Q: What does scalar-relativistic ωB97M-V give for the Al–Cs pair (neutral atoms, isolated) (zero of energy at infinitely separated atoms, lowest electronic state obtained) (remark: not checked against measurements)?
A: The interaction energy at a separation of 1.2 Å is 71.38 eV, the interaction energy at a separation of 1.3 Å is 51.47 eV, the interaction energy at a separation of 1.4 Å is 36.92 eV, the interaction energy at a separation of 1.5 Å is 26.36 eV, the interaction energy at a separation of 1.6 Å is 18.79 eV and the interaction energy at a separation of 1.8 Å is 9.585 eV.

Task: estimate the RPBE on rescaled r2SCAN geometries result for F trapped at a vacancy in Ag (Fm-3m) (F next to 12 Ag, including the vacancy's formation, F taken from F2 gas) (remark: not checked against measurements).
Answer: dissolution energy neglecting zero-point vibrations -1.36 eV

Q: What does ωB97M-V//ωB97X-D3(BJ) give for an intermediate of the gas-phase ligand exchange Mo(CH2CHCH2)Cp(CO)2 + BH3 → MoHCp(CO)2 + BH2CH2CHCH2 (singlet, with both the old and the new bonds) (remark: not checked against measurements)?
A: The enthalpy change from the free reactants at 298 K is -58.5 kJ mol⁻¹.

Q: What does HSE06 give for Si replacing Zr (SiZr) in baddeleyite (ZrO2) (μ_tot(q = +1) = 1 μB, μ_tot(q = 0) = 0 μB, q = 0 in a metastable atomic configuration) (remark: it has rearranged away from the named sites; such values missed their lab check)?
A: The 1D effective phonon energy ħΩ, charge +1, +1/0 CCD is 34 meV, the Franck–Condon relaxation energy in charge state 0 after a vertical transition from charge state +1 is 1.54 eV, the Huang–Rhys factor on the q = 0 potential energy surface, starting from the q = +1 structure is 39, the 1D effective phonon energy ħΩ, charge 0, +1/0 CCD is 36 meV and the full width at half maximum of the emission band at 0 K for electron capture at charge +1 is 0.62 eV.

Task: estimate the RPBE result for the Σ43 (335)[1-10] symmetric tilt grain boundary in CsCl-type NiAl (remark: not checked against measurements; a lower structure may exist; may depend on the cell's size).
Answer: grain-boundary energy, γGB 0.806 J m⁻²

Q: What does detailed balance with unit sticking on optB88-vdW//rev-vdW-DF2 give for NH3 adsorbed on Ni-terminated δ-Ni2Si(100) (axes b < a < c) (remark: the same calculation in rev-vdW-DF2 missed its lab check on binding energies)?
A: The log10 of the thermal desorption rate constant k_des in s⁻¹ at 200 °C is 3.3, the log10 of the thermal desorption rate constant k_des in s⁻¹ at 300 °C is 5.3 and the log10 of the thermal desorption rate constant k_des in s⁻¹ at 400 °C is 6.7.

Q: What does ωB97M-V//ωB97X-D3(BJ) give for the Mn(OAc)⁺ + OAc + 2e⁻ channel in electron ionization of gas-phase Mn(OAc)2 (remark: not checked against measurements)?
A: The 0 K thermochemical threshold energy is 11.92 eV.

Task: estimate the B2GP-PLYP-D3(BJ)//ωB97X-D3(BJ) result for the gas-phase dissociative ionization e⁻ + Si(OH)(OEt)2 → Si(OEt)2⁺ + OH + 2 e⁻ (remark: not checked against measurements).
Answer: 0 K thermochemical threshold energy 11.59 eV

Task: estimate the r2SCAN ΔSCF on r2SCAN+rVV10 geometries result for a C atom (in CH3; bonded to 3 H, and to O of the surface) of reacted CH2 (turned into CH3 (with H from the slab, on O)) on hydroxylated α-Al2O3(0001), with 15.3 bridging OH per nm² (coverage 0.73 per nm²) (remark: not checked against measurements; other products may be lower).
Answer: C 1s core-level shift with respect to C bound to 4 H atoms in gaseous CH4 -0.54 eV, C 1s CLS in the initial-state approximation, relative to C bonded to 4 H in an isolated CH4 molecule 0.96 eV and C 1s core-level shift minus its initial-state part, relative to C bonded to 4 H in gas-phase CH4 -1.50 eV

Q: What does r2SCAN+rVV10 give for Hf adatom on a free-standing 1H-WS2 monolayer containing a single top-layer S vacancy (as adsorbed, bottom-side approach) (remark: this method missed its lab check)?
A: The h above the central plane of the sheet is -2.24 Å.

Task: estimate the RPBE result for In replacing Al (InAl) in Al1 Ru1 (Pm-3m, #221) (remark: not checked against measurements).
Answer: relative formation energy of In (most stable site = 0) under extreme Ru-rich conditions, at which a native defect forms at no energy cost 0.00 eV, relative formation energy of In (most stable site = 0) under extreme Al-rich conditions, at which a native defect forms at no energy cost 1.03 eV and formation energy relative to the most stable In site, at the midpoint of the chemical potential range 0.00 eV

Task: estimate the B2GP-PLYP-D3(BJ)//ωB97X-D3(BJ) result for the reaction CrOBr(g) + e⁻ → CrBr⁺(g) + O(g) + 2e⁻ (remark: not checked against measurements; spin-contaminated).
Answer: 0 K thermochemical threshold energy 12.68 eV

Task: estimate the ωB97M-V//ωB97X-D3(BJ) result for the gas-phase dissociative electron attachment e⁻ + Ni(CO)2(PMe3) → Ni(CO)2⁻ + PMe3 (remark: not checked against measurements; the double hybrid and the other functionals disagree).
Answer: 0 K thermochemical threshold energy 1.01 eV

Q: What does transition-state theory on HSE06-D3(BJ)//r2SCAN+rVV10 give for methylsilane adsorbed on a-Si3N4 surface bearing 4.3 NH2 groups and 4.3 NH groups per nm² (1.16 nm² surface unit cell) (remark: not checked against measurements; one patch of a glass that a learned potential made; the slab has a lower form)?
A: The Ea(molecular desorption, 250 °C) in the Arrhenius rate law is 0.41 eV, the common logarithm of k_des in s⁻¹ for the molecularly adsorbed species leaving intact at 150 °C is 10.9, the common logarithm of k_des in s⁻¹ for the molecularly adsorbed species leaving intact at 250 °C is 11.9, the common logarithm of k_des in s⁻¹ for the molecularly adsorbed species leaving intact at 350 °C is 12.5 and the common logarithm of k_des in s⁻¹ for the molecularly adsorbed species leaving intact at 450 °C is 12.9.

Q: What does HSE06 give for Cr substituting for Zr in free-standing monolayer 1T-ZrS2 (remark: a shallow level, mostly set by the cell's size; depends on the cell's size; one charge is never the lowest in HSE06 (negative U); such values missed their lab check)?
A: The (0/1−) CTL above the VBM is 0.24 eV, the (0/1−) CTL below the CBM is 1.82 eV and the Fermi-level position of the 0/-1 charge-state transition, with the vacuum level as zero is -6.87 eV.

Q: What does rev-vdW-DF2//r2SCAN+rVV10 give for the etch step (*O)2SiCl2 + HCl(g) + H2O(g) → (*O)SiCl3 + *OH + H2O(g) (HCl breaking the Si-O back bond, with H2O as the proton's relay; once the site has reacted with 1 HCl) on a-SiO2 (4.1 OH/nm²) (at the silicon atom that originally has 1.60 and 1.61 Å Si-O bonds and 2.02 and 2.04 Å Si-Cl bonds, losing the 1.61 Å bond, 1.45 nm² per cell) (remark: not checked against measurements; one patch of a glass that a learned potential made; one site of one small amorphous model; the surface is metastable, as it has a lower form)?
A: The E_coads (both molecules before reaction, negative when bound) is -1.22 eV, the overall reaction energy (isolated reactants to isolated products) is -0.17 eV, the relative energy of the adsorbed product state (separated reactants = 0) is -0.70 eV and the desorption energy E_des of the volatile product is 0.53 eV.

Task: estimate the r2SCAN ΔSCF on r2SCAN+rVV10 geometries result for a C atom (bonded to 3 H and N; one of 3 alike) of intact adsorbed NMe3 on OH-terminated m-HfO2(-111) (terminal OH: 2.3 nm⁻², bridging OH: 2.3 nm⁻²) (adsorbed at an areal density of 0.76/nm²) (remark: its lab check passed, but had no case like this).
Answer: carbon 1s ionisation energy referred to the adsorbate-free surface's vacuum level after calibration against a single measured line 290.51 eV

Q: What does RPBE give for a regular Si-O bond near the interface of HfO2/SiO2 on Si0.75Ge0.25(001) strained to Si (0.5 Å into the amorphous SiO2 from interface 1, the upper (001) face of Si0.75Ge0.25 against SiO2, total charge 0, reaction: Si-O + HF → Si-F + H-O) (remark: one path at one site in one model; not checked against measurements)?
A: The ΔEIS vs. neutral site + HF(g) is 0.26 eV, the energy of the transition state with respect to the neutral site plus free HF is 1.26 eV and the EFS − E(site⁰) − E(HF, gas) is 0.85 eV.

Task: estimate the rev-vdW-DF2 result for HI adsorbed on the Mo (111) facet (remark: this method missed its lab check on binding energies).
Answer: harmonic-oscillator adsorption free energy at 10 Pa, 200 °C 0.28 eV, harmonic-oscillator adsorption free energy at 10 Pa, 300 °C 0.50 eV and harmonic-oscillator adsorption free energy at 10 Pa, 400 °C 0.72 eV

Task: estimate the r2SCAN+rVV10//rev-vdW-DF2 result for the reaction Cu(P(CH3)3)(Cp)* → Cu(cyclo[CCHCHCHCH])(P(CH3)3)* + H* on Al-terminated θ-CuAl2(001) (remark: the same calculation in rev-vdW-DF2 missed its lab check).
Answer: intrinsic activation energy of the surface step, from the adsorbed reactant 0.99 eV and transition-state energy referenced to the vapor-phase reactant -0.79 eV

Q: What does r2SCAN give for a Ga vacancy near the interface of Al2O3 on GaN(0001) (6.1-Å depth in GaN relative to interface 1, (0001) (Ga-polar) GaN face adjoining Al2O3, bonded to 4 N atoms) (remark: one site in one model; a metastable level in HSE06; a broken-symmetry spin state; the same calculation in HSE06 missed its lab check)?
A: The (+1/0) charge transition level above the VBM of GaN is 0.06 eV.

Task: estimate the HSE06 result for Al on C's site next to O on C's site in C (Fd-3m) (in its lowest form at each charge).
Answer: (1+/0) CTL above the VBM 1.06 eV, d(ET − EV)/dp, +1/0 level 7 meV/GPa and d[EC − ε(+1/0)]/dP -1 meV/GPa

Q: What does HISS give for H_i defect in amorphous Ga-Zn oxide, cation ratio Ga:Zn = 1:5 (site-averaged) (remark: a learned potential made the glass; not checked against measurements)?
A: The depth of the (+1/-1) level below the conduction band edge with only the hydride included in charge state -1 is -0.17 eV.

Q: What does r2SCAN give for Tc on Ga's site in wurtzite GaN (net spin 2 μB at charge +2 and 1 μB at charge +1) (remark: such barriers missed their lab check, and real ones can be far lower)?
A: The Marcus-theory energy barrier to electron capture, initial charge +2 is 0.26 eV, the classical activation energy for hole capture at charge +1, from the CC diagram is 0.27 eV and the Marcus-theory energy barrier to hole capture, initial charge +1 is 0.27 eV.